Computed values

When CuCd2(PO4)2 (space group P-1) is calculated with r2SCAN+U (remark: the magnetic order is undecided), the magnetic moment per atom is 0.00 μB per atom.
We ran r2SCAN on Cd2Ta2O7 (space group C2/m) and found that its magnetic moment per atom is 0.00 μB per atom.
When TaCu3 (space group Pmmn) is calculated with r2SCAN, the magnetic moment per atom is 0.00 μB per atom.
When CdSb4Se7 (space group P-3m1) is calculated with r2SCAN+rVV10, the magnetic moment per atom is 0.00 μB per atom.
When Cs4SrSn3Se9 (space group R3) is calculated with r2SCAN, the magnetic moment per atom is 0.00 μB per atom.
When La3BiCu2O8 (space group Amm2) is calculated with r2SCAN, the magnetic moment per atom is 0.00 μB per atom.
We ran r2SCAN on Ba2TiS4 (space group Pnma) and found that its magnetic moment per atom is 0.00 μB per atom.
When BaGdO2 (space group R-3m) is calculated with r2SCAN, the magnetic moment per atom is 0.00 μB per atom.
When La4CoSi5O18 (space group Pm) is calculated with r2SCAN (remark: the magnetic order is undecided), the magnetic moment per atom is 0.18 μB per atom.
We ran r2SCAN on La2Pd5Ga3 (space group P-4m2) and found that its magnetic moment per atom is 0.00 μB per atom.
We ran r2SCAN on NiIr2F9 (space group P321) (remark: the magnetic order is undecided) and found that its magnetic moment per atom is 0.25 μB per atom.
When Cu16AsP15N32 (space group I-4) is calculated with r2SCANh, the magnetic moment per atom is 0.00 μB per atom.
When Ag7Zn(P2O7)4 (space group C2) is calculated with r2SCAN (remark: the magnetic order is undecided), the magnetic moment per atom is 0.02 μB per atom.
We ran r2SCAN on Mg3Pd5 (space group Pbam) and found that its magnetic moment per atom is 0.00 μB per atom.
We ran HSE06 on InV2O6 (space group C2/m) and found that its magnetic moment per atom is 0.00 μB per atom.
We ran r2SCAN on LiPdCu (space group P3m1) and found that its magnetic moment per atom is 0.00 μB per atom.